compound  symmetry  functional  median of the optical transition energies [eV]
chalcopyrite AgGaS<sub>2</sub>  -  WC  5.032
LiTiPtGa  F-43m, no. 216  TPSS  2.401
2H-YCuO<sub>2</sub>  P6<sub>3</sub>/mmc, no. 194  r2SCAN  6.786
NaHSe  Ama2, no. 40  HSE06+BSE  5.599